Simulation summary

Formula, Symmetry, Method, Magnetic moment [Bohr magnetons per atom]
lutetium niobium iridium boride Lu5Nb3Ir6B4, Pmmm, DFT-r2SCAN, 0.00
Sr2CaTeO6, Fm-3m, r²SCANh, 0.00